SnGe9 (I-4m2) was studied in r2SCAN meta-GGA, where its formation energy equals 0.0 eV/atom.
Within PET-MAD-S 1.6 (machine-learned potential), MgZnNa2F6 (Fm-3m) is found to have a lowest optical phonon at the zone centre (negative if imaginary) of -133.0 cm⁻¹.
Within GGA-PBEsol, CaCu4P2 (R-3m) is found to have a lowest optical phonon at the zone centre (negative if imaginary) of 95.13 cm⁻¹.
In3AlSb4 (R3m) was studied in GGA-PBEsol, where its formation energy equals -0.1 eV/atom.
Zn5HgS2Te4 (P3m1) was studied in HISS, where its computed smallest direct gap equals 0.926 eV.
Zr3TiPd2 (Amm2) was studied in LAK, where its density of states within about 0.4 eV of the Fermi level equals 0.677 states/eV per atom.
PtZn3 (P4/mmm) was studied in PET-OMat-S (machine-learned potential), where its lowest optical phonon at the zone centre (negative if imaginary) equals 77.55 cm⁻¹.
Within B3LYP, Al2BP2As (P3m1) (+1% biaxial strain in the (0001) plane) is found to have a computed smallest direct gap of 2.485 eV.